Calculated properties

At the HSE06 hybrid DFT level, the (11-20) surface of CaAl2Si2-type BaMg2As2 (P-3m1) (11.2 Å film) shows a surface formation energy of 0.72 J/m².
At the DFT-LDA level, ZrIr4Sn6(0 0 1) (I-42m) (9.6 Å film) shows a density of electronic states g(E) within roughly 0.2 eV on either side of the Fermi level of 0.503 states/eV per atom.
At the HSE06 hybrid DFT level, the (001) surface of Au6Ag2Zn3 (C2/m) (10.3 Å film) (remark: doubtful: it includes the strain energy of another functional's geometry) shows a surface formation energy of 1.19 J/m².
At the DFT (PBEsol) level, the (100) surface of Zn3STe2 (Imm2) (12.4 Å film) shows an ionization potential of 5.42 eV.
At the r2SCAN+SOC level, a neutral Si interstitial in Ca2Pt3ZnSi4 (P-4m2) (40-atom cell) shows a density of electronic states g(E) within roughly 0.4 eV on either side of the Fermi level of 0.347 states/eV per atom.
According to r2SCAN meta-GGA, a film with its surfaces parallel to the (100) planes of Pt4Ni4Ga (about 8 Å thick (on the ordered crystal's own axes), with Co for the outermost Ni) has a WF of 4.67 eV.
According to DFT (PBEsol), Zn substituting for Ag in ordered Rb0.5Li0.5AgBr2 (I222) (1 in 8) has a theoretical max. energy gap near E_F of 1.034 eV and a theoretical ε(lowest unoccupied) − ε(highest occupied) of 0.045 eV.
According to HSEsol, RbFeMo2O8(10-10) (P-3) (14.8 Å film) (remark: not the ground state) has a theoretical bandgap of 2.38 eV.
At the WC level, PdAuIn2(1 1 0) (Fm-3m) (11.7 Å film) (remark: doubtful: it includes the strain energy of another functional's geometry) shows a surface formation energy of 0.68 J/m².
At the r2SCAN meta-GGA level, BaAgBiSe3 (P21/m) shows a volume of 29.3 A^3/atom.
According to r2SCAN meta-GGA, a neutral Mg vacancy in Mg2Rh5NiB2 (P4/mbm) (40-atom cell) has a density of electronic states g(E) within roughly 0.4 eV on either side of the Fermi level of 0.546 states/eV per atom and a spin polarization P close to the Fermi level of -23.49 %.
At the DFT (PBEsol) level, TiMo3(0 1 0) (P2_1/m) (6.6 Å film) shows a surface formation energy of 2.95 J/m².
According to HSE06 hybrid DFT, Ir substituting for Si in β-Sr2SiO4 (1 in 4) (remark: doubtful: the result may have an error that comes from the set-up or the analysis) has a maximum atom-resolved spin moment of 1.381 Bohr magnetons.
According to PBEsol+DMFT, dittmarite-type KH2NiPO5(1 0 0) (8.3 Å film) has a largest persistent d-electron local moment in the paramagnet of 1.883 Bohr magnetons and a largest instantaneous d-shell magnetic moment of 1.914 Bohr magnetons.
At the r2SCAN meta-GGA level, In5GaP4As2 (Cm) shows a formation energy per atom of -0.38 eV per atom.
At the TM level, La4InTe3 (I4/mmm) shows a density of electronic states g(E) within roughly 0.4 eV on either side of the Fermi level of 0.491 states/eV per atom.
According to PBEsol+DMFT, Sc substituting for Ni in Ni3In (Pm-3m) (1 in 24) has a largest persistent d-electron local moment in the paramagnet of 0.268 Bohr magnetons and a largest instantaneous d-shell magnetic moment of 1.020 Bohr magnetons.
According to vdW-DF2, As substituting for Se in Cs2CaSe2 (C2/c) (1 in 12) has a net spin magnetisation per cell of 1.004 Bohr magnetons and a maximum atom-resolved spin moment of 0.309 Bohr magnetons.
At the DFT (PBEsol) level, neutral Mn on the Co site in HfNbMnCo (F-43m) (32-atom cell, from the pure elements) shows a formation enthalpy of -0.05 eV.
According to DFT (PBEsol), Ti2Cr2CN3(11-20) (R-3m) (4.4 Å film) has a WF of 4.13 eV.
At the DFT (PBEsol) level, Sc6CN2 (C2/m) shows a density of electronic states g(E) within roughly 0.2 eV on either side of the Fermi level of 0.654 states/eV per atom, a Hill shear modulus of 60.37 GPa, a Young's modulus (Voigt–Reuss–Hill average) of 150.8 GPa, a ν_H of 0.249, a polycrystalline longitudinal sound velocity of 7.117 km/s and a transverse acoustic velocity v_T in polycrystalline form of 4.115 km/s.
According to DFT (PBEsol), a film with its surfaces parallel to the (110) planes of Zr4N (about 11 Å thick, with Hf for the outermost Zr) has a mean nearest-neighbour (NN) spacing of 2.188 Å, a distance between the outermost atomic planes of 9.526 Å and a d_NN between a substituted site and the rest of the film of 2.059 Å.
According to RS-DDH, neutral As on the P site (site 6 of 6) in Ga7P6As (Cm) (28-atom cell) has a theoretical max. energy gap near E_F of 1.986 eV and a theoretical ε(lowest unoccupied) − ε(highest occupied) of 1.986 eV.
According to HSE06 hybrid DFT, Ca substituting for Na in ordered CsNa0.5Li0.5Te (P-4m2) (1 in 4) has a theoretical max. energy gap near E_F of 2.862 eV and a theoretical ε(lowest unoccupied) − ε(highest occupied) of 0.000 eV.